First-principles data

Within vdW-DF3-opt2, Ga2TeSe (space group R3m) is found to have a formation enthalpy of -0.4 eV per atom.
LaBiTe (space group P4/nmm, #129) was studied in r2SCAN+D4, where its formation enthalpy equals -1.4 eV per atom.
Within r2SCAN meta-GGA, PaCuC2 (space group P4/nmm, #129) is found to have a formation enthalpy of -0.2 eV per atom.
Within r2SCAN meta-GGA, Ba9La2Ti12O36 (space group P3m1, #156) is found to have a formation enthalpy of -3.4 eV per atom.
NaBiTe2 (space group R-3m, #166) was studied in r2SCAN+rVV10, where its formation enthalpy equals -0.6 eV per atom.
Within r2SCAN+U, KV4O9 (space group Pc, #7) is found to have a formation enthalpy of -2.4 eV per atom.
NaCa2GdFe4Ti8O24 (space group Pmm2, #25) was studied in r2SCAN+U, where its formation enthalpy equals -3.0 eV per atom.
Within r2SCAN meta-GGA, platinous sulfide (space group P42/m, #84) is found to have a formation enthalpy of -0.5 eV per atom. In experiments on PtS (cooperite, P42/mmc), the formation enthalpy is -81.6 kJ/mol, or -0.423 eV/atom.
HfBeBC (space group P-3m1, #164) was studied in r2SCAN meta-GGA, where its formation enthalpy equals -0.7 eV per atom.
Within r2SCANh, Cs4TlZr7Ti4Nb7O42 (space group P1) is found to have a formation enthalpy of -3.1 eV per atom.
Within r2SCAN meta-GGA, FeCo6Cu (space group Fm-3m, #225) is found to have a formation enthalpy of 0.1 eV per atom.
MgAl2Ti3O10 (space group P-1, #2) was studied in r2SCAN meta-GGA, where its formation enthalpy equals -3.2 eV per atom.
W7Te12S14 (space group P3) was studied in r2SCAN+rVV10, where its formation enthalpy equals -0.5 eV per atom.
BiSn4PTe4 (space group I4/m, #87) was studied in r2SCAN meta-GGA, where its formation enthalpy equals -0.2 eV per atom.
Nd(NO3)(OH)2 (space group P-1, #2) was studied in r2SCAN+rVV10, where its formation enthalpy equals -1.7 eV per atom.
Within r2SCAN+rVV10, Sc2Ge5Te9 (space group P31m, #157) is found to have a formation enthalpy of -0.5 eV per atom.